First-principles data

TiCoCuSn [F-43m] by vdW-DF2 => formation energy from the elements -0.08 eV atom⁻¹
Sn3S2Se4 [P3m1] by r2SCAN-L (remark: doubtful: it includes the strain energy of another functional's geometry) => formation energy from the elements -0.43 eV atom⁻¹
Zr3PtRh2Zn3 [P-62m] by DFT-HSE06 (remark: doubtful: it includes the strain energy of another functional's geometry) => formation energy from the elements -0.80 eV atom⁻¹
TlGa3Te4S4 [P1] by DFT-PBEsol => formation energy from the elements -0.10 eV atom⁻¹
LiScAgAl [F-43m] by DFT (LDA) => formation energy from the elements -0.41 eV atom⁻¹
TiRuRh2 [P4/mmm] by DFT-PBEsol => formation energy from the elements -0.48 eV atom⁻¹
BaAuSn3 [I4mm] by WC => formation energy from the elements -0.59 eV atom⁻¹
LiAg4Br5 [I4/m] by r2SCAN+D3(BJ)-ATM => formation energy from the elements -0.83 eV atom⁻¹
CoPtAl2 [P21] by DFT-HSE06 => formation energy from the elements -0.89 eV atom⁻¹
HfTa2V3C3 [P3m1] by DFT-HSE06 => formation energy from the elements -0.61 eV atom⁻¹
Tl3GaP4 [Pm] by SevenNet-0 (machine-learned potential) => formation energy from the elements 0.08 eV atom⁻¹
CaLaPt4 [F-43m] by r2SCAN+SOC => formation energy from the elements -1.08 eV atom⁻¹
AgGa2BiTe2 [I-4m2] by DFT-r2SCAN => formation energy from the elements -0.20 eV atom⁻¹
KLiGeCl6 [F-43m] by DFT-r2SCAN => formation energy from the elements -1.42 eV atom⁻¹
Sr2CuO2F [R-3m] by r2SCAN+rVV10 => formation energy from the elements -2.65 eV atom⁻¹
CaSnTe2 [P4/mmm] by r2SCAN+SOC (remark: doubtful: it includes the strain energy of another functional's geometry) => formation energy from the elements -1.08 eV atom⁻¹
Mg2Nb2Se7 [C2/m] by DFT-r2SCAN => formation energy from the elements -0.86 eV atom⁻¹
KRb3Pd2H4 [Amm2] by DFT-PBEsol => formation energy from the elements -0.22 eV atom⁻¹
Ca3Cd2P4 [C2/m] by r2SCAN+D3(BJ)-ATM => formation energy from the elements -0.94 eV atom⁻¹
CdIn2SiO6 [R-3] by DFT-PBEsol => formation energy from the elements -1.77 eV atom⁻¹
CsRbSr2As2 [P4mm] by DFT (LDA) => formation energy from the elements -0.83 eV atom⁻¹
CsScCdI6 [P312] by DFT-HSE06 => formation energy from the elements -1.35 eV atom⁻¹
Nb3Se2Te4 [P3m1] by optB88-vdW => formation energy from the elements -0.59 eV atom⁻¹
Cs2RbNa3As2 [R-3m] by DFT-HSE06 => formation energy from the elements -0.35 eV atom⁻¹